DFT results

Task: estimate the DFT (r2SCAN) result for trigonal Ba3In2PaO9 in P-3m1, no. 164.
Answer: plasma frequency ω_p 1.13 eV, v_F,rms 1.66 ×10⁵ m/s, ρ_0λ product 72.6 ×10⁻¹⁶ Ω m², min. plasma freq. 0.98 eV, ħω_p (max) 1.20 eV and ρ × λ (best axis) 65.7 ×10⁻¹⁶ Ω m²

Task: estimate the DFT (r2SCAN) result for cubic Sr2AlRuO6 in Fm-3m, no. 225.
Answer: magnetic moment 0.00 Bohr magnetons per atom

Task: estimate the DFT (r2SCAN) result for hexagonal Mn2InC in P6_3/mmc, no. 194.
Answer: shortest Mn–C bond length 2.00 Å and shortest Mn–In bond length 2.87 Å

Task: estimate the hybrid DFT (HSE06) result for Rb4Ce3TbS8 in R-3m (remark: 4f levels left out).
Answer: calculated band gap 2.88 eV

Task: estimate the DFT (r2SCAN) result for ScHfGa2 in Amm2.
Answer: N_3d(E_F) of Sc in states/(eV·Sc atom) 0.87, N_5d(E_F) of Hf in states/(eV·Hf atom) 1.02, N_4s(E_F) of Ga in states/(eV·Ga atom) 0.007 and N_4p(E_F) of Ga in states/(eV·Ga atom) 0.22

Q: What does DFT (r2SCAN) give for pyrochlore Lu2Sn2O7?
A: The average net Bader charge per Lu atom is 2.27 e, the average net Bader charge per Sn atom is 2.58 e and the average net Bader charge per O atom is -1.38 e.

Task: estimate the DFT (r2SCAN) result for tetragonal Nb4SiBi2 in I4/mcm, no. 140.
Answer: closest Si–Si contact distance 2.47 Å, shortest Nb–Si bond length 2.61 Å and shortest Nb–Bi bond length 2.94 Å

Task: estimate the DFT (r2SCAN) result for tetragonal SrMg2Zn4 in I4/mmm, no. 139.
Answer: ε_2 at 3 eV excluding the intraband (Drude) term 9.4 and ε_2 at 5 eV excluding the intraband (Drude) term 1.9

Task: estimate the r²SCAN+rVV10 result for monoclinic RbGdCl4 in P2/c, no. 13.
Answer: separation between the lowest conduction band and the next one of the same spin 0.01 eV, hole effective mass m_h* 3.9 m0, m*_DOS,h 3.5 m0, valence-band effective DOS at 300 K 1.6e+20 cm^-3 and spacing between the uppermost valence band and the next one of like spin 0.04 eV

Q: What does r²SCAN+SOC give for tetragonal V2CrCo in P4/mmm, no. 123?
A: The spin contribution to the magnetization is 0.29 T.

Q: What does DFT (r2SCAN) give for Y3Mg3Rh2Ag in P-62m?
A: The ρλ along the worst axis is 31.5 ×10⁻¹⁶ Ω m².

Q: What does DFT (r2SCAN) give for tetragonal Y8Ge5Bi in I-4, no. 82?
A: The average net Bader charge per Y atom is 1.59 e, the average net Bader charge per Ge atom is -2.18 e and the average net Bader charge per Bi atom is -1.80 e.

Task: estimate the hybrid DFT (HSE06) result for rhombohedral Ba3HoInS6 in R-3c, no. 167 (remark: 4f levels left out).
Answer: calculated smallest valence-to-conduction band separation at the same k-point 3.64 eV

Q: What does DFT (r2SCAN) give for hexagonal ErCuSn in P6_3/mmc, no. 194?
A: The N_5d(E_F) of Er in states/(eV·Er atom) is 0.53, the N_3d(E_F) of Cu in states/(eV·Cu atom) is 0.086, the N_5s(E_F) of Sn in states/(eV·Sn atom) is 0.008 and the N_5p(E_F) of Sn in states/(eV·Sn atom) is 0.16.

Q: What does DFT (r2SCAN) give for ScZrIn2 in Pmmm?
A: The mean atomic volume is 22.1 Å³ per atom.

Q: What does DFT (r2SCAN) give for orthorhombic Pb2NiUS5 in Cmc2_1, no. 36?
A: The calculated E_gap with SO coupling is 0.00 eV.